Computed values

Task: estimate the EAM (force field) result for tetragonal Ni4Ag5Cu (P4/mmm).
Answer: elastic stiffness constant C44 58.17 GPa, isotropic Poisson ratio (VRH) 0.365, isotropic aggregate VP 4.267 km/s, S-wave velocity of the polycrystalline material 1.968 km/s and Debye temperature from elastic constants 269.9 K

Task: estimate the GGA-PBEsol result for hexagonal Ba4Ir2AuZn (P-6m2).
Answer: atomic volume 36.1 A^3/atom